Q: What does DFT (PBEsol) give for the (110) surface of NiCu4 (I4/m) (11.9 Å film)?
A: The DOS near E_F (about ±0.2 eV) is 0.430 states/eV per atom.

Q: What does DFT (r2SCAN) give for In₅Mg₄Zn (P4/mmm)?
A: The DOS near E_F (about ±0.2 eV) is 0.333 states/eV per atom.